DFT results

crystal & symmetry & functional & refractive index in the long-wavelength limit & optical dielectric constant & RI at 589 nm & double refraction at long wavelengths & birefringence (λ = 589 nm) & threshold energy for direct absorption of 1 per micrometer [eV] \\
\hline
barium strontium neptunium nitride (BaSr2Np3N8) & R3m & r2SCAN shifted to the HSE06 gap & 2.72 & 7.39 & 3.13 & 0.518 & 0.861 & 2.14 \\